{"compound": "Pd2BaH4", "space_group": "I41/a", "method": "DFT-r2SCAN", "Vzz(Ba) [×10²¹ V/m²]": 4.10, "Ba-site field-gradient asymmetry parameter": 0.00, "modulus of the barium nuclear quadrupole coupling e²Qq/h [MHz]": 23.4, "highest zero-field quadrupole resonance frequency of the Ba nuclei [MHz]": 11.7, "Vzz(Pd) [×10²¹ V/m²]": 7.75, "Pd-site field-gradient asymmetry parameter": 0.15}
{"compound": "MgCaSe2", "space_group": "Cmcm", "method": "r2SCAN+rVV10", "Vzz(Ca) [×10²¹ V/m²]": -0.57, "Ca-site field-gradient asymmetry parameter": 0.82, "modulus of the calcium nuclear quadrupole coupling e²Qq/h [MHz]": 0.562, "highest zero-field quadrupole resonance frequency of the Ca nuclei [MHz]": 0.112, "Vzz(Mg) [×10²¹ V/m²]": -1.37, "Mg-site field-gradient asymmetry parameter": 0.05}
{"compound": "AlMnYO5", "space_group": "Pbam", "method": "r2SCAN+U", "Vzz(Al) [×10²¹ V/m²]": 2.15, "Al-site field-gradient asymmetry parameter": 0.01, "modulus of the aluminum nuclear quadrupole coupling e²Qq/h [MHz]": 7.62, "highest zero-field quadrupole resonance frequency of the Al nuclei [MHz]": 2.29}
{"compound": "FeCdI4", "space_group": "I-4", "method": "r2SCAN+U+rVV10", "Vzz(Cd) [×10²¹ V/m²]": 0.28, "Cd-site field-gradient asymmetry parameter": 0.01, "Vzz(Fe) [×10²¹ V/m²]": 19.6, "Fe-site field-gradient asymmetry parameter": 0.00, "Vzz(I) [×10²¹ V/m²]": -32.8, "I-site field-gradient asymmetry parameter": 0.72}
{"compound": "Ga2Au8Cr", "space_group": "C2/m", "method": "DFT-r2SCAN", "Vzz(Cr) [×10²¹ V/m²]": 0.45, "Cr-site field-gradient asymmetry parameter": 0.43, "modulus of the chromium nuclear quadrupole coupling e²Qq/h [MHz]": 1.62, "highest zero-field quadrupole resonance frequency of the Cr nuclei [MHz]": 0.833, "Vzz(Ga) [×10²¹ V/m²]": -4.36, "Ga-site field-gradient asymmetry parameter": 0.84}
{"compound": "Au3SbS3", "space_group": "R3c", "method": "DFT-r2SCAN", "Vzz(Sb) [×10²¹ V/m²]": -21.8, "Sb-site field-gradient asymmetry parameter": 0.00, "modulus of the antimony nuclear quadrupole coupling e²Qq/h [MHz]": 286, "highest zero-field quadrupole resonance frequency of the Sb nuclei [MHz]": 85.7, "Vzz(S) [×10²¹ V/m²]": -9.66, "S-site field-gradient asymmetry parameter": 0.58}
{"compound": "In2Mg9Ba", "space_group": "I41/amd", "method": "DFT-r2SCAN", "Vzz(Ba) [×10²¹ V/m²]": -1.73, "Ba-site field-gradient asymmetry parameter": 0.00, "modulus of the barium nuclear quadrupole coupling e²Qq/h [MHz]": 9.88, "highest zero-field quadrupole resonance frequency of the Ba nuclei [MHz]": 4.94, "Vzz(In) [×10²¹ V/m²]": -5.08, "In-site field-gradient asymmetry parameter": 0.48}
{"compound": "In4Mg", "space_group": "C2", "method": "DFT-r2SCAN", "Vzz(Mg) [×10²¹ V/m²]": 0.49, "Mg-site field-gradient asymmetry parameter": 0.53, "modulus of the magnesium nuclear quadrupole coupling e²Qq/h [MHz]": 2.37, "highest zero-field quadrupole resonance frequency of the Mg nuclei [MHz]": 0.677}
{"compound": "TeS7Cl2", "space_group": "Pnma", "method": "r2SCAN+rVV10", "Vzz(Te) [×10²¹ V/m²]": 44.4, "Te-site field-gradient asymmetry parameter": 0.68}
{"compound": "Ru2Gd3Ge3", "space_group": "Cmcm", "method": "DFT-r2SCAN", "Vzz(Ru) [×10²¹ V/m²]": -5.23, "Ru-site field-gradient asymmetry parameter": 0.47, "modulus of the ruthenium nuclear quadrupole coupling e²Qq/h [MHz]": 58.2, "highest zero-field quadrupole resonance frequency of the Ru nuclei [MHz]": 16.8}
{"compound": "Ba6Bi2NS", "space_group": "Fm-3m", "method": "r2SCAN+rVV10", "Vzz(Ba) [×10²¹ V/m²]": -26.3, "Ba-site field-gradient asymmetry parameter": 0.00, "modulus of the barium nuclear quadrupole coupling e²Qq/h [MHz]": 150, "highest zero-field quadrupole resonance frequency of the Ba nuclei [MHz]": 75.1, "Vzz(Bi) [×10²¹ V/m²]": 0.00, "Vzz(N) [×10²¹ V/m²]": 0.00}
{"compound": "CsTl3Cl6", "space_group": "P21/c", "method": "r2SCAN+rVV10", "Vzz(Cs) [×10²¹ V/m²]": -7.73, "Cs-site field-gradient asymmetry parameter": 0.83, "modulus of the cesium nuclear quadrupole coupling e²Qq/h [MHz]": 0.641, "highest zero-field quadrupole resonance frequency of the Cs nuclei [MHz]": 0.127}